SCAN predicts that Ta2N [P-31m] has a calculated band gap E_g of 0.00 eV. In the lab, Ta2N (hexagonal, P63/mmc) shows a band gap of 0 eV (metallic, no gap).